## monoclinic Sc5InN6 (#12), +0.8% isotropic strain within the (001) plane
PBE results
d_max from In to its first coordination shell: 2.350 Å
ε⊥ (normal to the (001) plane): -0.524 %

## monoclinic In2GaAlO6 (#8), +4.5% isotropic strain within the (001) plane
PBEsol results
d_max from In to its first coordination shell: 2.271 Å
ε⊥ (normal to the (001) plane): -3.411 %

## In2Si2O7 (C2/m), -1.5% biaxial strain in the (100) plane
LDA results
d_max from In to its first coordination shell: 2.209 Å
ε⊥ (normal to the (100) plane): 1.395 %

## monoclinic In2Ga3P2As3 (#8), +0.5% isotropic strain within the (010) plane
PBEsol results
d_max from In to its first coordination shell: 2.633 Å
ε⊥ (normal to the (010) plane): -0.302 %

## monoclinic In3GaAs2Sb2 (#8), -1.2% isotropic strain within the (010) plane
r2SCAN results
d_max from In to its first coordination shell: 2.818 Å
ε⊥ (normal to the (010) plane): 0.897 %

## orthorhombic ordered In0.5Sc0.5N (#33), uniaxial strain ∥ [100]: +2.4%
PBEsol results
d_max from In to its first coordination shell: 2.181 Å
mean transverse normal strain: -1.004 %

## NiAl2In (P2/m), +1.2% biaxial strain in the (001) plane
PBE results
d_max from In to its first coordination shell: 3.091 Å
ε⊥ (normal to the (001) plane): -0.717 %

## monoclinic Al5In3P2As2Sb4 (#8), -0.8% isotropic strain within the (010) plane
PBEsol results
d_max from In to its first coordination shell: 2.764 Å
ε⊥ (normal to the (010) plane): 0.584 %

## triclinic In3As2Sb (#1), +0.75% isotropic strain within the (010) plane
r2SCAN results
d_max from In to its first coordination shell: 2.836 Å
ε⊥ (normal to the (010) plane): -0.499 %

## orthorhombic InAlAsSb (#25), uniaxial strain ∥ [001]: +2.4%
PBEsol results
d_max from In to its first coordination shell: 2.784 Å
mean transverse normal strain: -0.795 %

## orthorhombic ordered In0.5Al0.5N (#31), +1.5% isotropic strain within the (001) plane
PBE results
d_max from In to its first coordination shell: 2.216 Å
ε⊥ (normal to the (001) plane): -1.066 %

## monoclinic In3GaAsSb3 (#8), uniaxial strain ∥ [100]: -1.5%
PBEsol results
d_max from In to its first coordination shell: 2.816 Å
mean transverse normal strain: 0.370 %